Q: What does HSE06 give for the Al_In-H complex near the amorphous Al2O3/bixbyite In2O3(001) interface (6.6 Å inside the bixbyite In2O3 layer, measured from interface 1) (remark: one site in one model; not checked against measurements)?
A: The binding energy (positive if bound) relative to interstitial H 7.3 Å into the bixbyite In2O3 (Fermi level at mid-gap of bixbyite In2O3) is 0.22 eV and the binding energy (positive if bound) relative to interstitial H 7.3 Å into the bixbyite In2O3 (Fermi level at the CBM of bixbyite In2O3) is 0.22 eV.